{"formula": "hydroxylated α-cristobalite SiO₂(101) (single silanols, 4.9 OH/nm²)", "case": "band of the Si-O stretch of OH bonded to Si (the lower in wavenumber of 2 such; one mode per cell) at the reacting site before the step O-Mo(NMe2)3* → O-MoH(NMe2)2* + MeN=CH2 (earlier: Mo(NMe2)4 binds at O-H and loses NMe2 as HNMe2), cell covering 1.6 square nanometres", "xc": "DFT-PBEsol", "remark": "such values missed their lab check in r2SCAN+rVV10", "harmonic wavenumber [cm^-1]": 891}
{"formula": "ferroelectric orthorhombic hafnia", "case": "H–Zr defect pair (Hᵢ–Zr_Hf), charge +1, C1 symmetry, local vibrational mode: the 3rd highest of 3, a bend or wag of H across its bond to O", "xc": "PBEsol at r²SCAN's lattice", "remark": "may lie within the host's longitudinal optical band", "harmonic wavenumber [cm^-1]": 808}